Within DD-r2SCANH with spin-orbit coupling, cubic Al1 F6 Rb2 Tl1 [F-43m] is found to have a DD-r2SCANH minimum direct gap minus fundamental gap of 0.00 eV. RbLi2F3 [Pbcn] was studied in DD-r2SCANH with spin-orbit coupling, where its DD-r2SCANH minimum direct gap minus fundamental gap equals 0.00 eV.